{"formula": "Pnma ZrPtGe(001) on P42/mnm TiO2(110)", "xc": "r2SCAN+rVV10", "shortest interatomic distance across the interface [Å]": 2.06, "interface dipole [eV]": -1.16}
{"formula": "P63/mcm Sc5Ge3(0001) on R3m InSe(0001)", "xc": "r2SCAN+rVV10", "shortest interatomic distance across the interface [Å]": 2.57, "interface dipole [eV]": -2.83}
{"formula": "cubic TiN (100) grown on cubic ScPtSb (100)", "xc": "r2SCAN+rVV10", "shortest interatomic distance across the interface [Å]": 2.05, "interface dipole [eV]": -1.21}
{"formula": "orthorhombic FeP2 (010) grown on trigonal SiO2 (10-10)", "xc": "r2SCAN+rVV10", "shortest interatomic distance across the interface [Å]": 1.60}
{"formula": "cubic CoSi2 (111) grown on cubic BAs (110)", "xc": "r2SCAN+rVV10", "shortest interatomic distance across the interface [Å]": 2.02, "interface dipole [eV]": 0.180}
{"formula": "tetragonal Mo5Si3 (100) grown on SiO2 (001) [I-42d]", "xc": "r2SCAN+rVV10", "shortest interatomic distance across the interface [Å]": 1.91}
{"formula": "cubic PbTe (100) grown on cubic In2O3 (100)", "xc": "r2SCAN+rVV10", "shortest interatomic distance across the interface [Å]": 2.15}
{"formula": "tetragonal Ti4O5 (001) grown on tetragonal LaCuOS (001)", "xc": "r2SCAN+rVV10", "shortest interatomic distance across the interface [Å]": 2.09, "interface dipole [eV]": -1.23}
{"formula": "cubic TiN (100) grown on orthorhombic CaNb2O4 (100)", "xc": "r2SCAN+rVV10", "shortest interatomic distance across the interface [Å]": 2.19, "interface dipole [eV]": -0.499}
{"formula": "cubic Ir (100) grown on zircon-type HfSiO4 (101)", "xc": "r2SCAN+rVV10", "shortest interatomic distance across the interface [Å]": 2.17, "interface dipole [eV]": 1.75}
{"formula": "orthorhombic Co2Si (100) grown on orthorhombic InGaN2 (110) [wurtzite (10-10)]", "xc": "r2SCAN+rVV10", "shortest interatomic distance across the interface [Å]": 1.85, "interface dipole [eV]": -0.227}
{"formula": "orthorhombic W2C (010) grown on tetragonal Ba4Sb2O (101)", "xc": "r2SCAN+rVV10", "shortest interatomic distance across the interface [Å]": 2.70}